Calculated properties

When a (100)-oriented freestanding β-Ga2O3 (C2/m) film 6 cation layers thick (Miller indices for a 12.2 × 3.0 × 5.8 Å cell, 2×1 supercell, unpassivated, 1 In_Ga per 35 Å² cell, dopants in the central layers) is calculated with r²SCAN+rVV10 (remark: not checked against measurements), the average effective coordination number of In is 5.9, the mean distance from In to its bonded neighbours is 2.124 Å, the mean Bader charge q_B of indium is 1.98 e and the mean change of the bond vectors well away from the dopants is 0.01 Å.
When SiH3N(CH3)2_ad → N(CH3)2_ad + SiH3_ad on F-precovered TaSi2(10-12) (Si-term., 15.7 F_ad/nm²) (slab area 1.53 × 10⁻¹⁴ cm² per cell) is calculated with rev-vdW-DF2 (remark: this method missed its lab check on clean surfaces' barriers; the layer has a lower arrangement that the search missed; the barrier may be too high, as the path starts above the reactants' lowest state; the surface itself rearranges; counts from the reactant's rearranged layer; the top may be too high, as its layer is in a higher form than the reactant's; the search may have missed a lower arrangement of the layer; may include a further rebuilding of the surface; only an estimate, as no saddle converged), the transition-state level on the energy profile, with the gas-phase reactant as zero is 1.24 eV.
We ran r²SCAN molecular dynamics on the recoil ejection of W from the surface of (110)-oriented tungsten with 3.5 × 10¹⁴ oxygen atoms/cm² added to its bare surface (W given momentum along the outward surface normal, 10 W-W and 1 W-O bonds to the rest of the surface, Δz = 1.15 Å below the highest atom, 0.85 nm² cell, 0 K) (remark: this method missed its lab check on differences between elements' cohesive energies; the free atom's calculated spin isn't the real one's; it probably has to squeeze past another atom) and found that its threshold recoil energy is 11.7 eV and its ratio of threshold recoil energy to frozen-atom removal energy is 1.11.
We ran r²SCAN+rVV10 on the etch step (*Ge)2(*GeH)Ge(OH) + H2O(g) + H2O(g) → (*Ge)2Ge(OH)2 + *GeH2 + H2O(g) (H2O breaking the Ge-Ge dimer bond, with a second H2O as the proton's relay) on Ge(100)-(2×1), with one H on each dimer atom (1.28 nm² cell) (remark: its k-points omit Γ, so the gap may be too wide) and found that its calculated electronic band gap of the thin slab prior to the step, with surface states included is 1.39 eV and its calculated post-step slab gap (thin slab, incl. surface states, free of gaseous products) is 1.44 eV.
We ran r²SCAN+rVV10 on a Ti atom (bonded to 4 O, and to Cu of the surface) of intact adsorbed Ti(OMe)4 on bare Cu(111) (coverage 1.14 per nm²) and found that its min. Ti-O bond distance is 1.77 Å, its longest Ti–O bond length is 1.86 Å, its length of the Ti-Cu bond to the substrate is 3.17 Å and its height z (z = 0 at the top heavy atom of the adsorbate-free surface) is 2.8 Å.
When near-interface Ga vacancy in a pseudomorphic Al0.25Ga0.75N/GaN(0001) heterostructure (4.2 Å inside GaN from its N-polar (000-1) interface with Al0.25Ga0.75N (interface 2), bonded to 4 N) is calculated with HSE06 (remark: one site in one model; a broken-symmetry spin state), the integrated spin density in charge state +1 is 0.00 μB, the d_min(N–N) across the vacancy, q = +1 is 3.59 Å and the Hirshfeld spin population of the most spin-polarized atom, N, charge state +1 is 0.76 μB.
We ran harmonic transition-state theory on rev-vdW-DF2 on the reaction SiClI* → SiI* + Cl* on Si/Ti-terminated Ti5Si3(0001) (remark: this method missed its lab check on barriers; the program warned about an electronic state; no saddle, and the path may rise further) and found that its log10 of the forward rate constant in s⁻¹ at 200 °C is 10.3, its log10 of the forward rate constant in s⁻¹ at 300 °C is 10.8, its log10 of the forward rate constant in s⁻¹ at 400 °C is 11.1 and its log₁₀(k_−1/s⁻¹), reverse step, per site with θ = 1 for each reacting adsorbate, T = 300 °C is 2.4.
We ran PBEsol on r²SCAN+rVV10 geometries on a free-standing HfO2 slab (parent phase: polar orthorhombic Pca21, orientation: (001), cation layers: 6) (1 by 2 cell, polar axis c, positive face gains 1 F⁻ and negative face has as many O swapped out for F per 52 Å² cell) (remark: not checked against measurements) and found that its vacuum-level shift on going from the negatively to the positively polarised face is 0.40 eV.
We ran r²SCAN+rVV10 on polar orthorhombic (Pca21) HfO2 with Ti on 6.25% of the cation sites ((001) film at +1% biaxial strain, one quasi-random Hf30Ti2O64 cell, uniform polarization reversal with the polar and spacer layers swapping roles) and found that its mean displacement of the anion sublattice relative to the cation sublattice is 0.535 Å and its average dynamical charge per anion along the switching path is -1.91 e.
We ran r2SCAN on 4H-SiC (P63mc) with V on 2.78% of the C sites (1.3×10²¹ cm⁻³) (periodic array of neutral dopants, site beside 4 Si (hexagonal), at the undoped r2SCAN lattice, lowest competing form, moved to the site beside 4 Si (quasi-cubic), site symmetry m) (remark: not checked against measurements) and found that its energy relative to the preferred form with site symmetry m is 0.06 eV, its ⟨d_NN⟩ around V is 2.285 Å, its shortest V nearest-neighbor distance is 2.171 Å, its maximum nearest-neighbour distance of V is 2.650 Å, its V off-centering distance is 1.07 Å and its total magnetic moment per dopant is 1 μB.
We ran r²SCAN on r²SCAN+rVV10 geometries on a C atom (in C2H6Al; bonded to 3 H and Al; one of 2 alike) of reacted AlMe3 (split into C2H6Al (on O) and C2H6 (with CH3 from the slab, with no bond to the surface)) on α-cristobalite-type SiO2(101) with a surface OCH3 concentration of 4.9 × 10¹⁸ m⁻² (adsorbate coverage of 0.61 per nm²) (remark: other products may be lower) and found that its C Bader charge (ground state) is -0.65 e, its Bader charge on core-ionised C, counting the hole's positive charge is -1.36 e, its gain in QTAIM electron population of the adsorbate due to the core hole (exaggerates the charge transfer) is 0.15 and its full span of initial-state C 1s XPS shifts within the set of like atoms (highest − lowest) is 0.08 eV.
When F at the [1-10]-tilt Σ11 (113) symmetric grain boundary in fcc Al (dopant on Al site, 1.08 dopant atoms/nm²) is calculated with r²SCAN + Landauer transport (remark: this method missed its lab check on pure metals' clean boundaries; may not be converged), the excess specific resistance relative to the clean boundary is 0.056 fΩ m², the AR is 0.402 fΩ m², the 1 − T̄ (T̄ = mean electron transmission probability) is 36.6 % and the Landauer conductance per unit cross-sectional area is 0.9098 ×10¹⁵ S/m².
We ran r²SCAN+rVV10 on C:Hf0.5Zr0.5O2 (antipolar Pbca, C on 1.56% of anion sites, compensating V_O on 1.56% of O sites) (stress-free, Hf16Zr16CO62 SQS supercell, one configuration) and found that its volume per cation site is 33.47 Å³.
When Si at the Σ9 (114)[1-10] symmetric tilt grain boundary in fcc Ir (substituting for Ir, 0.8 solute atoms per nm²) is calculated with PBEsol with spin–orbit coupling + Landauer transport (remark: the same calculation in r2SCAN missed its lab check on pure metals' clean boundaries; a lower structure may exist; may not be converged), the excess specific resistance relative to the clean boundary is 0.026 fΩ m², the AR is 0.610 fΩ m², the 1 − T̄ (T̄ = mean electron transmission probability) is 54.3 % and the Landauer conductance per unit cross-sectional area is 0.8890 ×10¹⁵ S/m².
When a surface Si atom (bonded to 3 Si, and to Si of the adsorbate; 0.4 Å below the adsorbate-free surface's top heavy atom) beside reacted SiH2(NHtBu)2 (split into C8H21N2Si (on Si) and H (on Si)) on pristine p(2×2)-reconstructed Si(100) with buckled dimers (adsorbate coverage of 0.42 per nm²) is calculated with PBEsol ΔSCF on r²SCAN+rVV10 geometries (remark: its lab check passed, but had no case like this; other products may be lower), the Si 2p3/2 core ionization energy (relative to the vacuum level of the surface with no adsorbate, calibrated using one experimental peak) is 104.45 eV and the silicon 2p3/2 core-electron binding energy shift (ΔCEBE) from the same level in the substrate is 0.11 eV.
When an In atom (bonded to 5 O; 3.66 Å from the defect) at an O vacancy with one H 3.5 Å away (charge -1; as H on metal; the missing O was bonded to 1 Ga and 3 Zn; the metals nearest to the vacant site are Zn at 1.5 Å, Ga at 1.7 Å, Zn at 2.0 Å, In at 3.3 Å and Ga at 3.5 Å) in amorphous 3:2:1 indium-gallium-zinc oxide is calculated with HSE06 on r²SCAN geometries (remark: such values missed their lab check, which had only other elements; a learned potential made the glass; metals trap two of the electrons, and in HSE06 such forms are almost never as stable as charge +1), the ¹¹⁵In quadrupole coupling C_Q (eQV_zz/h) is 60 MHz.
We ran TASK on r²SCAN geometries on bulk GaP (F-43m) in which 1.56% of the phosphorus sites are occupied by selenium (impurity density 3.9×10²⁰ cm⁻³) (periodic dopants in charge state q = 0, undoped lattice parameters from r2SCAN, w/o SOC) (remark: the same calculation in HSE06 missed its lab check) and found that its calculated doping-induced band gap change between the host-like band edges is -0.018 eV.
When gaseous BCl2(NHtBu) (name: (tert-butylamino)dichloroborane) is calculated with binary-encounter-Bethe (BEB) theory on G0W0 levels//ωB97X-D3(BJ) (remark: not checked against measurements), the ⟨σ_ion v⟩ for Maxwellian electrons at kT_e = 2 eV is 3.5e-16 m³/s, the ⟨σ_ion v⟩ for Maxwellian electrons at kT_e = 3 eV is 3.5e-15 m³/s, the ⟨σ_ion v⟩ for Maxwellian electrons at kT_e = 5 eV is 2.6e-14 m³/s and the ⟨σ_ion v⟩ for Maxwellian electrons at kT_e = 10 eV is 1.5e-13 m³/s.
We ran r²SCAN on HSE06 geometries on Li on Mg's site next to Li on Mg's site in MgO (space group Fm-3m) (charge 0, spin 1, about D2h symmetry, nucleus: Mg with 6 O at 2.04 to 2.12 Å, 2.1 Å from the atom with the most spin, mean of 4 alike) (remark: HSE06, which gave the structure, may spread the hole too far; the isotropic part lacks core polarization) and found that its ²⁵Mg isotropic hyperfine coupling constant is 1.62 MHz and its ²⁵Mg axial hyperfine parameter b (A∥ = a + 2b) is -0.23 MHz.
When yttrium on the zirconium site next to chlorine on the oxygen site in monoclinic ZrO2 (minimum-energy configuration at every charge state) is calculated with DD-r²SCAN (remark: not checked against measurements), the minimum principal component of the elastic dipole tensor for q = 0 (positive = expansive) is 2.8 eV, the middle principal value of the elastic dipole tensor P_ij at q = 0 (positive = expands the crystal) is 12.9 eV and the largest principal value of the elastic dipole tensor in charge state 0 (positive for lattice expansion) is 29.9 eV.
We ran r²SCAN+rVV10 on rev-vdW-DF2 geometries on an ordered monolayer of the phosphonic acid C12H27O3P (R-PO(OH)2 → RPO3H* + H*, R = dodecyl, H* on a surface anion) on bare tetragonal SrTiO3(001), TiO2-ended (remark: this kind of calculation missed its lab check; at one density or more, a proton has passed between the heads, so the equation gives their average form) and found that its grafting density σ with minimum energy per molecule (σ = 2.2, 3.3 or 4.95) is 3.30 molecules/nm².
We ran PW6B95-D3(BJ)//ωB97X-D3(BJ) on the gas-phase reaction Hf(CH3O)(MeCp)2(CH3) + SiH(NH2)3 → HfH(MeCp)2(CH3) + Si(NH2)3(OCH3) (second reactant: a molecular model of a hydride on nitride; surface modeled: silicon nitride) (remark: not checked against measurements) and found that its ΔH_r(T = 298 K) is 34.1 kJ/mol.
We ran LAK on r²SCAN geometries on an O atom (bonded to 2 In and 2 Zn; 2.77 Å from the defect) at interstitial H (charge -1; as H on metal; nearest metals Ga at 1.8 Å, In at 1.9 Å, Ga at 2.6 Å, In at 2.8 Å and Zn at 3.5 Å) in a-InGaZnO4 (cooling rate 3 K/ps) (remark: such values missed their lab check; a learned potential made the glass; usually not the lowest form at this charge; includes a lasting rearrangement of the glass; the sign means little, as η is near 1) and found that its electric quadrupole coupling constant C_Q of the O-17 nucleus is 2.95 MHz.
When Nb(CH3)3Cl2_ad → Nb(CH3)2Cl2_ad + CH3_ad on Cl-precovered NbSi2(10-12) (Si-term., 7.8 Cl_ad/nm²) (slab area 1.53 × 10⁻¹⁴ cm² per cell) is calculated with harmonic transition-state theory on r²SCAN+rVV10//rev-vdW-DF2 (remark: the same calculation in rev-vdW-DF2 missed its lab check on clean surfaces' barriers; the layer has a lower arrangement that the search missed; the surface itself rearranges; any barrier to entering the layer is left out; DFT didn't follow the whole path; may be too fast, as any rise to the separated fragments isn't counted), the log10 of the reactive sticking coefficient at 300 °C, neglecting site blocking by the layer is -6.3.